Computed values

compound, space group, system, functional, remark, result
gadolinium orthovanadate, -, "(100) thin film, thickness ~7 Å, Se replacing the outermost O atoms", PBEsol, -, maximum spin magnetic moment on a single atom 6.851 Bohr magnetons
InMnF3 (indium manganese fluoride), "Ama2, No. 40", "(010) surface, thickness t = 13.5 Å", HISS, not the ground state, maximum spin magnetic moment on a single atom 4.328 Bohr magnetons
M-gadolinium orthoniobate, -, "phosphorus-on-oxygen substitution (3-fold site), site fraction 1/16", PBEsol, -, maximum spin magnetic moment on a single atom 6.877 Bohr magnetons
BaVRuO6, P312, -, HSE06, not the ground state, maximum spin magnetic moment on a single atom 1.812 Bohr magnetons; directional harmonic mean hole mass ⟨1/mh*⟩⁻¹ 1.224 m0
Cs2NiCl5 (cesium nickel chloride), "I4mm, No. 107", -, WC, -, maximum spin magnetic moment on a single atom 0.690 Bohr magnetons
AuCoO2 (gold cobalt oxide), "R-3m, No. 166", "(11-20) surface, thickness t = 7.2 Å", HISS, -, maximum spin magnetic moment on a single atom 2.987 Bohr magnetons
RbEuS2, R-3m, "(11-20) surface, 8.3 Å film", PBEsol, doubtful: the result may have an error that comes from the set-up or the analysis, maximum spin magnetic moment on a single atom 6.397 Bohr magnetons
nickel cyanamide, "Cmcm, No. 63", -, PBEsol, -, maximum spin magnetic moment on a single atom 1.060 Bohr magnetons
HMnCl3, "P-1, No. 2", -, HISS, not the ground state, maximum spin magnetic moment on a single atom 4.613 Bohr magnetons
ZrNiInSe3, Cmcm, "Co substituting for Ni, 1 in 6", r²SCAN+rVV10, -, maximum spin magnetic moment on a single atom 2.168 Bohr magnetons
Na4FeO3 (sodium iron oxide), "Cc, No. 9", "neutral sodium vacancy (site 4 of 4), periodic cell with 32 atoms", r2SCAN, -, maximum spin magnetic moment on a single atom 3.318 Bohr magnetons
V2Ti2O7 (vanadium titanium oxide), "P-1, No. 2", "(010) surface, thickness t = 15.0 Å", PBEsol, -, maximum spin magnetic moment on a single atom 1.535 Bohr magnetons